We ran r2SCAN+U on garnet-type Sr3Cr2Ge3O12 (at 300 K) and found that its κ_lat is 8.5 W m⁻¹ K⁻¹, its isotope-pure lattice thermal conductivity (LTC) is 9.3 W m⁻¹ K⁻¹, its lattice thermal conductivity at a crystallite size of 100 nm is 4.4 W m⁻¹ K⁻¹, its phononic thermal diffusivity is 3.4 mm²/s, its isochoric volumetric heat capacity is 2.51 MJ/(m³ K) and its anharmonic phonon line width in % of frequency (heat-capacity-weighted average) is 1.0. When BaLa2MnSe5 (I4/mcm) (at 600 K) is calculated with r2SCAN+rVV10, the κ_lat is 0.55 W m⁻¹ K⁻¹, the isotope-pure lattice thermal conductivity (LTC) is 0.55 W m⁻¹ K⁻¹, the lattice thermal conductivity at a crystallite size of 100 nm is 0.51 W m⁻¹ K⁻¹, the phononic thermal diffusivity is 0.37 mm²/s, the isochoric volumetric heat capacity is 1.50 MJ/(m³ K) and the anharmonic phonon line width in % of frequency (heat-capacity-weighted average) is 7.7. When MgGaMoO4 (Imma) (at 600 K) is calculated with r2SCAN+U, the κ_lat is 14 W m⁻¹ K⁻¹, the isotope-pure lattice thermal conductivity (LTC) is 14 W m⁻¹ K⁻¹, the lattice thermal conductivity at a crystallite size of 100 nm is 7.9 W m⁻¹ K⁻¹, the phononic thermal diffusivity is 3.9 mm²/s, the isochoric volumetric heat capacity is 3.48 MJ/(m³ K) and the anharmonic phonon line width in % of frequency (heat-capacity-weighted average) is 1.7. We ran r2SCAN on Nb5N6 (P6_3/mcm) (at 600 K) (remark: metallic, and in good metals electrons carry most of the heat; by r2SCAN, their part is 4.7 W/(m K) at 300 K; the lattice part leaves out scattering by electrons, so may be too high) and found that its κ_lat is 5.7 W m⁻¹ K⁻¹, its isotope-pure lattice thermal conductivity (LTC) is 5.7 W m⁻¹ K⁻¹, its lattice thermal conductivity at a crystallite size of 100 nm is 4.6 W m⁻¹ K⁻¹, its phononic thermal diffusivity is 1.7 mm²/s, its isochoric volumetric heat capacity is 3.42 MJ/(m³ K) and its anharmonic phonon line width in % of frequency (heat-capacity-weighted average) is 1.6. We ran r2SCAN+rVV10 on SrYAgTe3 (P2_1/m) (at 300 K) and found that its κ_lat is 1.4 W m⁻¹ K⁻¹, its isotope-pure lattice thermal conductivity (LTC) is 1.4 W m⁻¹ K⁻¹, its lattice thermal conductivity at a crystallite size of 100 nm is 1.1 W m⁻¹ K⁻¹, its phononic thermal diffusivity is 1.1 mm²/s, its isochoric volumetric heat capacity is 1.29 MJ/(m³ K) and its anharmonic phonon line width in % of frequency (heat-capacity-weighted average) is 3.6. We ran r2SCAN on tungsten(VI) oxide (WO3) (P2_12_12_1) (at 600 K) and found that its κ_lat is 4.2 W m⁻¹ K⁻¹, its isotope-pure lattice thermal conductivity (LTC) is 4.2 W m⁻¹ K⁻¹, its lattice thermal conductivity at a crystallite size of 100 nm is 3.8 W m⁻¹ K⁻¹, its phononic thermal diffusivity is 1.5 mm²/s, its isochoric volumetric heat capacity is 2.81 MJ/(m³ K) and its anharmonic phonon line width in % of frequency (heat-capacity-weighted average) is 3.9. We ran r2SCAN on Ba3Hf2O7 (I4/mmm) (at 600 K) and found that its κ_lat (a axis) is 2.6 W m⁻¹ K⁻¹, its κ_lat (b axis) is 2.6 W m⁻¹ K⁻¹ and its lattice thermal conductivity κl in the c direction is 1.6 W m⁻¹ K⁻¹. We ran r2SCAN on Ga3O3(PO4) (R3m) (at 600 K) and found that its κ_lat (a axis) is 3.1 W m⁻¹ K⁻¹, its κ_lat (b axis) is 3.1 W m⁻¹ K⁻¹ and its lattice thermal conductivity κl in the c direction is 2.7 W m⁻¹ K⁻¹. When Ca4MgSe5 (R-3m) (at 300 K) is calculated with r2SCAN+rVV10, the κ_lat (a axis) is 6.3 W m⁻¹ K⁻¹, the κ_lat (b axis) is 6.3 W m⁻¹ K⁻¹ and the lattice thermal conductivity κl in the c direction is 7.2 W m⁻¹ K⁻¹. We ran r2SCAN+rVV10 on InSnSe (P-3m1) (at 600 K) (remark: metallic, and in good metals electrons carry most of the heat; the lattice part leaves out scattering by electrons, so may be too high) and found that its κ_lat (a axis) is 2.4 W m⁻¹ K⁻¹, its κ_lat (b axis) is 2.4 W m⁻¹ K⁻¹ and its lattice thermal conductivity κl in the c direction is 0.66 W m⁻¹ K⁻¹. When BaDy2O4 (Pnma) (at 600 K) is calculated with r2SCAN, the κ_lat is 3.0 W m⁻¹ K⁻¹, the isotope-pure lattice thermal conductivity (LTC) is 3.0 W m⁻¹ K⁻¹, the lattice thermal conductivity at a crystallite size of 100 nm is 2.4 W m⁻¹ K⁻¹, the phononic thermal diffusivity is 1.2 mm²/s, the isochoric volumetric heat capacity is 2.55 MJ/(m³ K) and the anharmonic phonon line width in % of frequency (heat-capacity-weighted average) is 5.2. We ran r2SCAN+rVV10 on ZnInGeAs3 (Cm) (at 600 K) and found that its κ_lat (a axis) is 5.9 W m⁻¹ K⁻¹, its κ_lat (b axis) is 6.9 W m⁻¹ K⁻¹ and its lattice thermal conductivity κl in the c direction is 5.6 W m⁻¹ K⁻¹.